According to DD-PBE0 on HSE06 geometries, the yttrium–tantalum complex (Y_Hf–Ta_Hf) in m-HfO2 (charge -1, spin 1/2, about C1 symmetry, nucleus: Hf with 7 O at 2.06 to 2.25 Å, 3.43 Å from the atom with the most spin) has a spin-up minus spin-down electron count in the atom's Voronoi cell of 0.009 electrons. According to DFT-HSE06, the yttrium–lanthanum complex (Y_Hf–La_Hf) in ordered Hf0.5Zr0.5O2 (Pc, no. 7) (polar orthorhombic phase, Hf and Zr in alternate (001) planes, charge -1, spin 1/2, about C1 symmetry, nucleus: La with 8 O at 2.29 to 2.98 Å, part of the defect, 2.29 Å from the atom with the most spin) (remark: this charge is never the stable one) has a spin-up minus spin-down electron count in the atom's Voronoi cell of 0.034 electrons, a PAW-sphere s spin population of the atom of 0.004 electrons, a p-projected spin magnetization within the atom's PAW sphere of 0.020 electrons, a d-orbital spin population in the atom's PAW sphere of 0.007 electrons and an atomic f spin population ρ_f (PAW sphere) of 0.005 electrons. According to DFT-HSE06, the indium–carbon complex (In_Si–C_Si) in diamond cubic Si (Fd-3m, no. 227) (charge 0, spin 1/2, about Cs symmetry, nucleus: Si with 4 Si at 2.36 Å, 3.78 Å from the atom with the most spin, mean of 2 alike, the higher in isotropic coupling's size of 2 such) (remark: the cell is far too small for this state) has a spin-up minus spin-down electron count in the atom's Voronoi cell of 0.025 electrons, a PAW-sphere s spin population of the atom of 0.001 electrons, a p-projected spin magnetization within the atom's PAW sphere of 0.011 electrons and a d-orbital spin population in the atom's PAW sphere of 0.001 electrons. At the PBEsol on HSE06 geometries level, the vacancy–lanthanum complex (V_O–La_Zr) in monoclinic ZrO2 (P21/c, no. 14) (charge 0, spin 1/2, on the O site with 3 Zr at a mean 2.09 Å, about C1 symmetry, nucleus: Zr with 6 O at 2.07 to 2.17 Å, 3.6 Å from the atom with the most spin) shows a spin-up minus spin-down electron count in the atom's Voronoi cell of 0.233 electrons.